Computed values

tetragonal Mn3N in I4/mmm; r²SCAN; volume 12.1 Å3/atom
tetragonal Ti2HgOTe2 in P4/mmm; r²SCAN; shear modulus of elasticity 20 GPa; E 48 GPa
tetragonal BeSrPF in P4/nmm; derived from a search for surface states (r²SCAN); fraction of the bulk semilocal band gap retained at the surface 98 %
Zn2AuAlTe4 in I-42m; HSE06 with spin-orbit coupling; ΔEg (smallest vertical gap minus band gap, HSE06 with SOC) 0.00 eV; spin–orbit lowering of the HSE06 gap Eg 0.24 eV